DFT results

crystal; space group; case; theory; remark; segregation energy to the dislocation with EF at VBM + 0.52 eV, sign chosen so that positive means attraction [eV]; segregation energy to the dislocation with EF at VBM + 1.72 eV, sign chosen so that positive means attraction [eV]
SiC; F-43m; interstitial B at the C core of the 90° Shockley partial, Burgers vector 1/6⟨112⟩, line along ⟨110⟩, glide plane (111), core structure: glide set, with the double-period reconstruction, one defect per 12.3 Å of line; r2SCAN meta-GGA; this method missed its lab check in Si; 3.99; 6.14